formula, functional, result
"one carbon atom moving along the Ge-O-Si⁴⁺ linkage (one Si⁴⁺ replaced by Ge) in the amorphous SiO2 network (model A, across 31, 142° Si-O-Si angle)", hybrid DFT (HSE06), formation energy relative to the atom in crystalline Si 3.76 eV; energy change in the hop 0.704 eV
"oxygen diffusion step across site 21 (Si–O–Si = 130°) of amorphous SiO2 network model G, following Si(IV)–NH–Si(IV) with NH on the O site", PET-MAD (a learned potential), formation energy relative to the atom in crystalline Si 2.61 eV; migration barrier 1.24 eV
"Al hopping along Si¹⁺-Si²⁺-O at a Si(110)/SiO2 interface, model A (entry 3: Si-Si 2.31 Å, Si-O-Si 128°)", PET-MAD (a learned potential), formation energy relative to the atom in crystalline Si -0.131 eV; migration barrier 1.61 eV
"As atom jumping along Si(0)–Si(III)–O in Si(001)/SiO2 interface model A (entry 2, Si–Si = 2.33 Å, Si–O–Si = 124°) at strain ε = -1.2%", PET-MAD (a learned potential), formation energy relative to the atom in crystalline Si 2.26 eV; energy change in the hop 2.21 eV
"S hopping along Si⁴⁺-NH(for O)-Si⁴⁺ in amorphous SiO2, model A (across 31: Si-O-Si 142°)", PET-MAD (a learned potential), formation energy relative to the atom in crystalline Si 1.05 eV; energy change in the hop -0.0943 eV
"C hopping along Si⁰-Si³⁺-O at a Si(110)/SiO2 interface, model H (entry 38: Si-Si 2.33 Å, Si-O-Si 137°)", "r²SCAN (CP2K, on a learned potential's structure)", formation energy relative to the atom in crystalline Si 0.253 eV; energy change in the hop 4.45 eV
"B jump along Si¹⁺→O→Si⁴⁺ (crossing no. 34, θ(Si–O–Si) = 164°) in SiO2/Si(110) interface structure A strained by +0.7%", "HSE06 (CP2K, on relaxed structures)", formation energy relative to the atom in crystalline Si 1.92 eV; energy change in the hop 0.201 eV
"Be diffusion step along O-Si⁴⁺-O in a-SiO2 (model A, site 80, θ(Si-O-Si) = 138°, 171°)", PET-MAD (a learned potential), formation energy relative to the atom in crystalline Si 0.856 eV; energy change in the hop -0.0746 eV